ωB97X-D3(BJ) run on gaseous TiF4(SMe2)⁻, doublet, anion of: (dimethyl sulfide)tetrafluorotitanium finished: Hirshfeld charge on the Ti atom = 0.37 e, least positive Hirshfeld charge on one F atom = -0.38 e, most positive Hirshfeld charge on one F atom = -0.35 e, Hirshfeld charge on the dimethyl sulfide ligand = 0.06 e, Hirshfeld spin population on the Ti atom = 0.90, lowest Hirshfeld spin population on one F atom = 0.01
ωB97M-V//ωB97X-D3(BJ) run on dissociative ionization of gas-phase SbH3 by electron impact to give SbH2⁺ + H + 2e⁻ (remark: not checked against measurements) finished: thermochemical threshold energy at 0 K = 11.41 eV
r²SCAN+rVV10 run on a-HfO2, initial OH density 6.7 nm⁻², OH → F exchange 0.8 nm⁻², cell area 1.20 nm² (remark: one patch of a glass that a learned potential made) finished: number of broken back bonds in the cell = 0.0
PBEsol ΔSCF on HSE06 geometries run on HfO2/SiO2 on a (001)-oriented silicon substrate, O atom (bonded to 2 Si at 1.64 to 1.68 Å with an angle of 126°; 2.7 Å from the defect's centre; 1.8 Å into the amorphous SiO2 from the SiO2/HfO2 interface nearest the channel's lower face) at an O vacancy (charge 0; 1.3 Å into the amorphous SiO2 from the Si/SiO2 interface at the channel's lower face) in a stack (remark: atoms' shifts narrowly missed their lab check; one small model of the interface) finished: core-level O 1s binding-energy shift (relative to the same atom without the defect) = -0.44 eV, initial-state part of the O 1s shift (relative to the same atom without the defect) = -0.08 eV, final-state (screening) part of the O 1s shift (relative to the same atom without the defect) = -0.36 eV
transition-state theory on RPBE//r²SCAN+rVV10 run on Ru(0001) with 4.0×10¹⁴ Br/cm² on its terrace, etch step *RuBr + *Br → RuBr2(g) (the Ru is an adatom, and takes Br from the terrace), cell area 1.01 nm² (remark: not checked against measurements; a higher saddle may lie on the way; the products lie above the transition state) finished: log10 of the rate constant of crossing the barrier in s⁻¹ (25 °C) = 4.7, log10 of the rate constant of crossing the barrier in s⁻¹ (250 °C) = 8.0, log10 of the rate constant of crossing the barrier in s⁻¹ (600 °C) = 9.7
r²SCAN+rVV10 run on low-density amorphous SiO2, one CO molecule, at one cell's bottleneck, in a ring of 10 Si and 10 O atoms, centred 2.86 Å from the nearest atom of the undisturbed glass, closest contact O to O 2.92 Å, at the transition state (remark: the glass is a bond-switching model) finished: harmonic wavenumber of the guest with the glass held still (highest mode) = 2190 cm-1, harmonic wavenumber of the guest with the glass held still (2nd highest mode) = 130 cm-1, harmonic wavenumber of the guest with the glass held still (3rd highest mode) = 130 cm-1, harmonic wavenumber of the guest with the glass held still (4th highest mode) = 80 cm-1, harmonic wavenumber of the guest with the glass held still (5th highest mode) = 50 cm-1
r²SCAN+rVV10 run on short-circuited Au(111)/Hf0.5Zr0.5O2(001)/Au(111) capacitor with a polar Pca2_1 film, 8 cation planes thick, ordered alloy, fcc Au strained to fit the film, abrupt single-domain model, polarization counted from cubic fluorite, at the interface that the polarization points away from (remark: not checked against measurements; an electrode reconstructed; the film reconstructed here) finished: areal density of contacts from the film's Hf to the electrode's Au = 3.8 per nm², shortest length of contacts from the film's Hf to the electrode's Au = 3.45 Å, mean length of contacts from the film's Hf to the electrode's Au = 3.55 Å
RPBE//rev-vdW-DF2 run on elementary step cyclo[CH(O)CHCH2CH2CHCH]* + O* -> cyclo[CH(O)CHCH2CHCHCH]* + OH* on the Ir(211) surface (remark: not checked against measurements) finished: reaction energy (each species adsorbed separately) = -0.15 eV
HSE06 on r²SCAN geometries run on non-crystalline In–Ga–Zn oxide with [In]:[Ga]:[Zn] = 2:2:1, O atom (bonded to 3 In and 1 Ga; 3.09 Å from the defect) at interstitial H (charge -1; as a hydroxyl; nearest metals Ga at 2.6 Å, In at 2.6 Å, Ga at 2.6 Å, In at 2.7 Å and Ga at 3.1 Å) (remark: such values missed their lab check; a learned potential made the glass; it may ionize in a larger cell; metals trap two of the electrons, and in HSE06 such forms are almost never as stable as charge +1) finished: quadrupole coupling C_Q of ¹⁷O = 2.61 MHz
HSE06-D3(BJ)//r²SCAN+rVV10 run on GaF3(01-12) at its fivefold site, reaction Ga* + F* + Zn(C2H5)2(g) → Ga(C2H5)* + ZnF(C2H5)(g) at a top Ga atom (originally bonded to 5 F), 2.01 nm² cell (remark: not checked against measurements; a state may be metastable) finished: reaction energy of the ligand's uptake = 0.16 eV
optB88-vdW//rev-vdW-DF2 run on CN/NiSi(111), Ni/Si-terminated surface, A = 1.16 nm² (remark: not checked against measurements; the surface itself rearranges; at best metastable in rev-vdW-DF2) finished: mean formation energy per adsorbate (13.8 per nm², against CH4(g), NH3(g) and H2(g)) = 3.11 eV
TASK run on Si-on-C substitutional center near the interface of SiO2 with the polar basal planes of 4H-SiC, 5.8 Å into 4H-SiC from interface 2 (C face, (000-1), 4H-SiC/SiO2), site bonded to 4 Si (remark: one site in one model; shallow levels aren't counted) finished: stable charge with the Fermi level at the VBM of 4H-SiC = 1 e, stable charge with the Fermi level at the CBM of 4H-SiC = 0.00 e
optB88-vdW//rev-vdW-DF2 run on Si-terminated Mo5Si3(110) with an adlayer of C6H6, A = 1.68 nm² (remark: not checked against measurements) finished: mean adsorption energy per adsorbate (negative if bound) (0.6 per nm²) = -0.60 eV, mean adsorption energy per adsorbate (negative if bound) (1.2 per nm²) = -0.62 eV, mean adsorption energy per adsorbate (negative if bound) (1.8 per nm²) = -0.65 eV, mean adsorption energy per adsorbate (negative if bound) (2.4 per nm²) = -0.68 eV, mean adsorption energy per adsorbate (negative if bound) (3.0 per nm²) = -0.59 eV, mean adsorption energy per adsorbate (negative if bound) (3.6 per nm²) = -0.63 eV
r2SCAN run on Ga2O3 in the amorphous state, Ga atom (bonded to 4 O; 2.98 Å from the defect) at interstitial H (charge -1; as a hydroxyl; nearest metals Ga at 2.6 Å, Ga at 2.6 Å, Ga at 2.8 Å, Ga at 2.8 Å and Ga at 2.9 Å) (remark: such values missed their lab check; a learned potential made the glass; metals trap two of the electrons, and in HSE06 such forms are almost never as stable as charge +1) finished: quadrupole coupling C_Q of ⁷¹Ga = -10.9 MHz, field-gradient asymmetry η = 0.43
PBEsol ΔSCF on r²SCAN+rVV10 geometries run on bare Mo(110), C atom (in C8H10O2Ru; bonded to 2 H, C and Ru; one of 2 alike) of the adsorbed product of the step Ru(dmbd)(CO)3 → Ru(dmbd)(CO)2* + CO* (dmbd = 2,3-dimethylbutadiene), coverage 0.89 per nm² (remark: not checked against measurements; the product may have lower forms) finished: core-level C 1s binding-energy shift (relative to C bonded to 2 H, C and Ru in gaseous Ru(dmbd)(CO)3, after adding the adsorbate-free surface's work function) = -1.49 eV
transition-state theory with Eckart tunneling on r²SCAN-D4//ωB97X-D3(BJ) run on the gas-phase ligand exchange Co(CH2CHCH2)(CO)3 + SiH2Cl2 → CoCl(CO)3 + SiH2ClCH2CHCH2 (remark: not checked against measurements; needs a change of spin, so may be far slower) finished: log10 of the rate constant in cm³ molecule⁻¹ s⁻¹ (100 °C, triplet path, high-pressure limit) = -38.6, log10 of the rate constant in cm³ molecule⁻¹ s⁻¹ (200 °C, triplet path, high-pressure limit) = -33.3, log10 of the rate constant in cm³ molecule⁻¹ s⁻¹ (300 °C, triplet path, high-pressure limit) = -29.8, log10 of the rate constant in cm³ molecule⁻¹ s⁻¹ (400 °C, triplet path, high-pressure limit) = -27.3